Simulation summary

## one helium atom introduced into the amorphous Ti₃₅Si₂₂N₄₃ structure, one model cell, saddle point controlling the easiest unbounded migration path, neighbouring Ti (1.93, 2.21 Å) and N (2.25 Å), no ZPE
PBEsol on rescaled r2SCAN geometries results
remark: not checked against measurements; a lowest site has an imaginary mode, so a lower one may exist; for H in metallic glasses such barriers are mostly above the measured ones; a learned potential made the glass
diffusion activation energy: 2.39 eV

## one chlorine atom introduced into the amorphous Mo₂C structure, averaged over supercells, no ZPE correction
r2SCAN results
remark: not checked against measurements; a site's energy may be too low, if the glass itself settled; a most stable site has a host atom moved to another place, and a lower one may have been missed; an unconverged hop may be higher; the glass itself settled at a site, which makes this unsure; for H in metallic glasses such barriers are mostly above the measured ones; a learned potential made the glass
diffusion activation energy: 3.52 eV